DFT results

compound, symmetry, system, theory, remark, formation energy E_f [eV]
Mn3B2, No. 127, "neutral manganese-site vacancy (4-fold site), supercell size: 40 atoms, chemical potential limit: Mn-rich", PBEsol, -, 1.9
Zr5Al2Sb, No. 69, "neutral zirconium-site vacancy (14-fold site), 32-atom cell, chemical potentials of the pure elements", MS-PBEl, -, 2.7
UCd2O5, No. 15, "neutral oxygen-site vacancy (site 3 of 3), 32-atom cell, chemical potentials of the pure elements", HSE06, doubtful: it includes the strain energy of another functional's geometry, 3.3
TiSn2PtSe8, No. 10, "neutral platinum on the selenium site (next to 2 Sn and 1 Ti), 24-atom cell, chemical potentials of the pure elements", HSE06, doubtful: it includes the strain energy of another functional's geometry, 0.7
Hf3B2Bi, No. 194, "neutral bismuth-site vacancy, 36-atom cell, chemical potentials of the pure elements", HSE06, doubtful: it includes the strain energy of another functional's geometry, 2.0
NbPd4, No. 87, "neutral palladium-site vacancy, supercell size: 40 atoms, chemical potential limit: Nb-rich", rev-vdW-DF2, doubtful: it includes the strain energy of another functional's geometry, 1.4
CaPt2ZnSi, No. 129, "neutral silicon-site vacancy, 30-atom cell, chemical potentials of the pure elements", PBEsol, -, 2.2
Sc4NiCu2Ga, No. 166, "neutral nickel on the gallium site, 32-atom cell, chemical potentials of the pure elements", BEEF-vdW, doubtful: it includes the strain energy of another functional's geometry, 0.1